Simulation summary

compound  space group  case  functional  remark  result
HfSiO4  I41/amd  vacancy of Hf, charge +2, spin 1, about C2 symmetry, nucleus: Si with 4 O at 1.60 to 1.70 Å, 1.7 Å from the atom with the most spin, mean of 2 alike  HSE  the state is in doubt; the isotropic part lacks core polarization  eigenvalue of A(²⁹Si) closest to zero 14.7 MHz; median-magnitude eigenvalue of A(²⁹Si) 16.1 MHz; ²⁹Si principal hyperfine coupling constant of largest magnitude 16.7 MHz
4H-polytype SiC(0001) covered by H  -  reaction SiHCl(g) + H* → SiH2Cl* (insertion in a surface bond) at a surface Si atom, slab model with a 0.98 nm² lateral cell  ωB97M-V//r2SCAN+rVV10 with a CCSD(T) cluster correction  not checked against measurements  transition-state energy relative to the adsorbed state 0.24 eV; energy of the transition state above the separated reactants -0.08 eV; ΔE‡_rev 1.83 eV
wurtzite ZnO doped with 58.3% Mg on the cation sites  -  σ = 0, single SQS configuration, Mg₂₈Zn₂₀O₄₈  HSE  not checked against measurements  clamped static relative permittivity perpendicular to the c axis 6.35; κ33 (static, fixed strain) 7.47
In-Ga-Zn oxide (amorphous, 2:1:2 metal atomic ratio)  -  O atom (bonded to 2 In, 1 Ga and 1 Zn; 2.27 Å from the defect) at interstitial H (charge +1; as a hydroxyl; nearest metals Ga at 2.3 Å, Zn at 2.4 Å, Ga at 2.5 Å, Ga at 2.9 Å and In at 3.3 Å)  LAK on r2SCAN geometries  such values missed their lab check; a learned potential made the glass; includes a lasting rearrangement of the glass  ¹⁷O QCC (C_Q) -2.19 MHz
one Ru atom on free-standing monolayer 1H-WS2 with two neighbouring S vacancies in the upper face  -  where it lands from above, in a periodic sheet of 79 atoms  r2SCAN+rVV10  -  energy of the highest occupied state referenced to the atom-side vacuum level -5.29 eV; ε_LUMO relative to E_vac on the atom's side -4.41 eV
gas-phase oxidative addition Ir(Me-amd)(CO)2 + H2 → IrH2(Me-amd)(CO)2  -  Me-amd: N,N'-dimethylacetamidinate  PW6B95-D3(BJ)//ωB97X-D3(BJ)  the same calculation in ωB97M-V missed its lab check on activation energies  ΔH‡(298 K) relative to separated reactants on the singlet surface 83.2 kJ mol⁻¹
free-standing (111)-cut slab of CaF₂-type CeO₂ (Fm-3m) containing 5 cation planes  -  double-sided H₂O adsorption, 5 per side per 51 Å² cell  one-shot HSE06 on r2SCAN+rVV10 orbitals and geometries  not checked against measurements  energy relative to the bulk cubic (fluorite, Fm-3m) phase and free H2O at 0 K -57.3 meV per cation
H-free amorphous silicon oxycarbide with 9 at.% C (Si₄₂C₁₀O₆₄ model)  -  reaction Si-C + H2 → Si-H + H-C of one molecule with one Si-C bond, averaged over 3 representative bonds  PBE0-D3(BJ) on r2SCAN+rVV10 geometries  the same calculation in r2SCAN+rVV10 missed its lab check on reaction energies; the glass is a bond-switching model  energy of the product minus that of the free molecule plus the empty glass 1.04 eV